The etch step (*O)SiF3 + MeOH(g) → *OH + SiF3(OCH3)(g) (MeOH breaking the last Si-O back bond; once the site has reacted with 2 HF) on α-cristobalite SiO2(101) with 4.9 single silanols per nm² (1.63 nm² cell) was studied in r2SCAN+rVV10 (remark: this method missed its lab check on barriers; a higher saddle may lie on the way; the saddle covers only a later part of the step; the saddle covers only part of the step), where its reverse barrier (from the adsorbed products) equals 0.85 eV.
Within rev-vdW-DF2, the band of the symmetric N-H stretch of hydrogen-bonded NH2 bonded to Si (the lower in wavenumber of 2 such; 2 modes per cell) at the reacting site after the step N-MoF5* + N2H4 → N-MoF4(NHNH2)* + HF (earlier: MoF6 binds at N-H and loses F as HF; one surface proton had also moved) on β-Si3N4(0001) surface terminated with 6.0 NH2 and 6.0 NH per nm² (simulation cell of 1.5 nm²) (remark: not checked against measurements; the product may have lower forms) is found to have an infrared intensity (per cell, field normal to the surface) of 16 km/mol.
An O atom (bonded to 1 In, 1 Ga and 1 Zn; 3.09 Å from the defect) at interstitial H (charge +1; as a hydroxyl; nearest metals In at 2.4 Å, In at 2.7 Å, Zn at 2.8 Å, Ga at 2.8 Å and In at 2.9 Å) in amorphous InGaZnO4 (a-InGaZnO4) was studied in r2SCAN (remark: not checked against measurements; a learned potential made the glass; without the cell's charged background, about 0.2 eV higher per unit of positive charge; with the core hole its sign may differ), where its initial-state O 1s binding-energy shift (relative to its element's mean in the defect-free film) equals 0.37 eV and its initial-state O 1s binding-energy shift (relative to the same atom without the defect) equals -0.02 eV.
Within r2SCAN-D4//ωB97X-D3(BJ), gaseous RuMeF (name: fluoro(methyl)ruthenium) (remark: not checked against measurements; a structure keeps a stray imaginary mode) is found to have an adiabatic electron affinity of 1.67 eV and an anion vertical detachment energy of 1.74 eV.
the Σ41 (338)[1-10] symmetric tilt grain boundary in bcc W was studied in RPBE (remark: not checked against measurements), where its work of separation equals 4.74 J/m².
Within scalar-relativistic CCSD(T), an isolated pair of neutral Sc and Tl atoms (lowest electronic state found, relative to the separate atoms) (remark: not checked against measurements; lacks spin-orbit coupling, which matters here) is found to have an interaction energy (1.1 Å apart) of 122.7 eV, an interaction energy (1.2 Å apart) of 83.42 eV, an interaction energy (1.3 Å apart) of 57.31 eV, an interaction energy (1.4 Å apart) of 39.65 eV, an interaction energy (1.5 Å apart) of 27.61 eV and an interaction energy (1.6 Å apart) of 19.25 eV.
The H interstitial next to a N substitutional on O (H_i–N_O) in alpha-aluminum oxide (charge -1, spin 1/2, about C1 symmetry, nucleus: O with 4 Al at 1.86 to 1.97 Å and 1 H at 2.02 Å, 2.02 Å from the atom with the most spin) was studied in HSE06 (remark: this charge is never the stable one), where its net p spin on the atom (in its PAW sphere) equals 0.042 electrons.
anatase TiO2 with 1 Sr for Ti and 2 interstitial H in 8 formula units (lowest arrangement found, stress-free, space group P2) was studied in DD-PBE0 on r2SCAN+rVV10 geometries (remark: not checked against measurements), where its calculated band gap equals 3.73 eV.
InCl3 adsorbed on bare C54-TiSi2(001) (coverage 0.64 per nm², intact) was studied in r2SCAN+rVV10 (remark: not checked against measurements; partly dissociated, with a bond stretched by over 18%; the thin slab distorts; counts from the monomer, though the vapour can be largely dimers; the surface is metastable, as it has a lower form; at best metastable, as a reacted form is lower in r2SCAN+rVV10), where its adsorption energy (negative if bound) equals -3.77 eV.
Within r2SCAN+rVV10, a lone Ir adatom on Mo(110) with 0.5 ML of O preadsorbed at threefold hollows in a (2×1) pattern (remark: this method missed its lab check on metal adatoms; one such structure, met by chance) is found to have an adsorption energy from the free atom, once it has entered or rearranged the surface of -6.236 eV.
Within B2GP-PLYP-D3(BJ)//ωB97X-D3(BJ), the gas-phase dissociation GeCl4(PMe3) → GeCl4 + PMe3 (remark: not checked against measurements) is found to have a bond dissociation energy at 0 K of 0.48 eV.
Within PBE0-D3(BJ)/SMD//B3LYP-D4, the acid attack by aqueous H3O⁺ on Si(CH3)3-OSi(CH3)3 that hydrolyzes its Si-O bond (3 more waters included explicitly, 1 mol dm⁻³ etchant, proceeds directly with no adduct) (remark: this method missed its lab check; a structure keeps a stray imaginary mode; probably too high, as the hydronium must stay beside the bond) is found to have a Gibbs energy barrier at 25 °C (largest rise from the reactants or any minimum reached first) of 91.6 kJ/mol and a log10 of the Eyring rate per bond in s⁻¹ (25 °C, 1 mol/L of etchant) of -3.3.